First-principles data

- bare Co(0001), N atom (bonded to 2 C) of intact adsorbed 1,2,4-triazole, coverage 1.19 per nm²: PBEsol ΔSCF on r2SCAN+rVV10 geometries (remark: not checked against measurements; a charge-transfer final state, so the main line may lie higher) core-level N 1s binding-energy shift (relative to N bonded to 2 C in gaseous triazole, after adding the adsorbate-free surface's work function) -0.91 eV
- α-cristobalite SiO2(101) surface with 4.9 single silanol groups per nm², N atom (in C9H17HfN2O3; bonded to 2 C and Hf; accepting an H bond from O; one of 2 alike) of the adsorbed product of the step O-Hf(C5H5)(NMe2)2* + O3 → O-Hf(C5H5)(NMe2)(NMeCH2-OOOH)* (earlier: HfCp(NMe2)3 binds at O-H and loses NMe2 as HNMe2), coverage 0.61 × 10¹⁴ cm⁻²: HSE06 ΔSCF on r2SCAN+rVV10 geometries (remark: not checked against measurements; the product may have lower forms) core-level N 1s binding-energy shift relative to N bonded to 2 C and Hf in gaseous HfCp(NMe2)3, a mean over 3 such atoms 0.85 eV
- fluorinated monoclinic HfO2(001) surface with 7.6 bridging F atoms per nm², N atom (bonded to 2 C and Si) of intact adsorbed SiMe2(NMe2)2, coverage 0.95 × 10¹⁴ cm⁻²: r2SCAN ΔSCF on r2SCAN+rVV10 geometries (remark: not checked against measurements; one of several forms of this termination; the surface is metastable, as it has a lower form) N 1s core-electron binding energy shift (ΔCEBE) from N with 2 C and one Si as bonded neighbors in an isolated Me2Si(NMe2)2 molecule 0.46 eV, initial-state N 1s CLS (ref.: N bonded to 2 C and Si in gas-phase BDMADMS) 1.46 eV, final-state screening contribution to the N 1s core-level shift vs N bound to 2 C and one Si in gaseous bis(dimethylamino)dimethylsilane -1.00 eV
- bare, unpassivated (110) In0.5Ga0.5As, N atom (bonded to 2 C and Si, and to In of the surface) of intact adsorbed SiMe3(NMe2), coverage 0.69 × 10¹⁴ cm⁻²: r2SCAN ΔSCF on r2SCAN+rVV10 geometries (remark: not checked against measurements; the alloy is an ordered stand-in) N 1s binding energy shift vs. N bound to 2 C and Si in gas-phase DMATMS 0.38 eV, N 1s core-electron binding-energy shift excluding final-state relaxation, relative to N coordinated by 2 C and Si in gas-phase SiMe₃(NMe₂) 2.41 eV, N 1s binding energy shift due to final-state screening (reference: nitrogen attached to 2 C and one Si in an isolated SiMe3(NMe2) molecule) -2.03 eV
- SiO2 with an underlying Si3N4 layer, N atom (bonded to 3 Si at 1.68 to 1.86 Å; 2.9 Å from the defect's centre; 6.3 Å into the amorphous Si3N4 from the other interface) at an N vacancy (charge -3; 6.2 Å into the amorphous Si3N4 from the interface) in a stack: HSE06 ΔSCF (remark: atoms' shifts narrowly missed their lab check; one small model of the interface; not converged with the cell's size) N 1s BE shift vs. the same atom without the defect -2.57 eV
- bare Ta(110) slab, N atom (bonded to 2 C, and to 2 Ta of the surface) of intact adsorbed pyridine, coverage 0.81 × 10¹⁴ cm⁻²: PBEsol ΔSCF on r2SCAN+rVV10 geometries (remark: not checked against measurements) core-level N 1s binding-energy shift (relative to N bonded to 2 C in gaseous pyridine, after adding the adsorbate-free surface's work function) -0.98 eV
- GaN(0001)–Al2O3 interface structure, N atom (bonded to 3 N at 1.52 to 1.54 Å; 0.2 Å from the defect's centre; 6.0 Å into the GaN from the interface at the Ga face (0001) of GaN) at a Ga vacancy (charge +3; 6.1 Å into the GaN from the interface at the Ga face (0001) of GaN) in a stack: PBEsol ΔSCF on HSE06 geometries (remark: atoms' shifts narrowly missed their lab check; one small model of the interface; the glass has partly ordered; atoms move off their sites) N 1s core-level shift (CLS) from the mean binding energy inside the GaN in the absence of the defect 4.73 eV, initial-state contribution to the N 1s core-level shift relative to the mean line position inside defect-free GaN 4.67 eV, ΔEB(N 1s), final-state component, referred to the average line inside the GaN in the defect-free structure 0.06 eV
- hydroxylated monoclinic ZrO2(-111), with 4.5 bridging OH per nm², N atom (in C4H12HfN2; bonded to 2 C and Hf; accepting an H bond from O) of the adsorbed product of the step O-H* + O-Hf(NMe2)3* → (O)2Hf(NMe2)2* + HNMe2 (earlier: Hf(NMe2)4 binds at O-H and loses NMe2 as HNMe2), coverage 0.75 per nm²: r2SCAN ΔSCF on r2SCAN+rVV10 geometries (remark: not checked against measurements; the product may have lower forms) ΔEB(N 1s) vs. N bonded to 2 C and 1 Hf in Hf(NMe2)4(g) -0.61 eV, initial-state term of ΔEB(N 1s), referenced to N coordinated to 2 C and Hf in the free Hf(NMe₂)₄ molecule 0.41 eV, N 1s BE shift, final-state part (ref. N bonded to 2 C and Hf in TDMAH gas) -1.02 eV
- clean In2O3(111) (bixbyite, space group Ia-3), N atom (bonded to 2 C, and to In of the surface) of intact adsorbed pyridine, coverage 0.56 × 10¹⁴ cm⁻²: HSE06 ΔSCF on r2SCAN+rVV10 geometries (remark: not checked against measurements) N 1s BE shift from N bonded to 2 C in gaseous pyridine 0.62 eV
- Si3N4/GaN system (polar GaN orientations), N atom (bonded to 1 N at 1.61 Å and 3 Si at 1.74 to 1.99 Å; 1.6 Å from the defect's centre; 4.7 Å into the amorphous Si3N4 from the interface at the Ga face (0001) of GaN) at an N dangling bond (backed by two Si) (charge +1; 3.6 Å into the amorphous Si3N4 from the interface at the Ga face (0001) of GaN) in a stack: PBEsol ΔSCF on HSE06 geometries (remark: atoms' shifts narrowly missed their lab check; one small model of the interface) N 1s BE shift vs. the same atom without the defect 2.57 eV, initial-state part of the defect-induced N 1s BE shift (same atom, with vs. without the defect) 3.14 eV, N 1s ΔBE, final-state part (with defect minus without, same atom) -0.57 eV
- bare, unpassivated (110) GaAs, N atom (bonded to 2 C and Hf, and to Ga of the surface) of intact adsorbed HfCp(NMe2)3, coverage 0.74 × 10¹⁴ cm⁻²: HSE06 ΔSCF on r2SCAN+rVV10 geometries (remark: not checked against measurements) core-level N 1s binding-energy shift relative to N bonded to 2 C and Hf in gaseous HfCp(NMe2)3, a mean over 3 such atoms 0.64 eV
- Si(100)-(2×1), with one F on each dimer atom, N atom (bonded to 2 C and Zr; one of 2 alike) of intact adsorbed ZrCp(NMe2)3, coverage 0.85 per nm²: r2SCAN ΔSCF on r2SCAN+rVV10 geometries (remark: not checked against measurements; at best metastable, as a reacted form is lower) ΔEB N 1s relative to ZrCp(NMe2)3 in the gas phase, N with 2 C and Zr neighbours, averaged over 3 atoms 0.65 eV, initial-state part of the N 1s shift (relative to N bonded to 2 C and Zr in gaseous ZrCp(NMe2)3, a mean over 3 such atoms) 1.69 eV, final-state (screening) part of the N 1s shift (relative to N bonded to 2 C and Zr in gaseous ZrCp(NMe2)3, a mean over 3 such atoms) -1.04 eV
- BN (F-43m), Be on B's site next to Si on B's site, charge 0, atom: N with 2 B at 1.53 Å, 1 Si at 1.65 Å and 1 Be at 1.66 Å, 1.7 Å from the defect: r2SCAN ΔSCF (remark: such values missed their lab check) N 1s core-level shift (CLS) referenced to the ideal bulk crystal -0.51 eV, initial-state component of the nitrogen 1s XPS chemical shift, referenced to the defect-free host -0.68 eV, ΔEB(N 1s) due to final-state effects (vs. the pristine host) 0.17 eV
- hydroxylated anatase TiO2(001), with 4.7 terminal OH per nm², N atom (in C11H24HfN3; bonded to H, 2 C and Hf) of reacted HfCp(NMe2)3 (turned into C11H24HfN3 (with H from the slab, on O)), coverage 0.78 per nm²: r2SCAN ΔSCF on r2SCAN+rVV10 geometries (remark: not checked against measurements; the real surface's full reconstruction is left out; other products may be lower) core-level N 1s binding-energy shift relative to N bonded to 2 C and Hf in gaseous HfCp(NMe2)3, a mean over 3 such atoms 2.17 eV, initial state contribution to the N 1s XPS shift relative to N bonded to 2 C and Hf in HfCp(NMe2)3 vapour, mean of 3 such atoms 2.57 eV, final-state contribution to the N 1s core-level shift vs. N bonded to 2 C and Hf in gas-phase HfCp(NMe2)3, averaged over 3 such atoms -0.40 eV
- bare Pt(111) slab, N atom (in C5H16NSi2; bonded to H and 2 Si, and to Pt of the surface) of reacted SiMe3(NHSiMe3) (split into C5H16NSi2 (on Pt) and CH3 (on Pt)), coverage 0.94 × 10¹⁴ cm⁻²: PBEsol ΔSCF on r2SCAN+rVV10 geometries (remark: not checked against measurements; other products may be lower) core-level N 1s binding-energy shift (relative to N bonded to H and 2 Si in gaseous SiMe3(NHSiMe3), after adding the adsorbate-free surface's work function) 0.61 eV
- gallium mononitride, Si-Sc pair (Si_Ga–Sc_Ga), charge +1, atom: N with 1 Si at 1.75 Å, 2 Ga at 1.99 to 2.00 Å and 1 Sc at 2.12 Å, 1.8 Å from the defect: PBEsol ΔSCF on r2SCAN geometries (remark: such values missed their lab check) N 1s core-level shift (CLS) referenced to the ideal bulk crystal 0.44 eV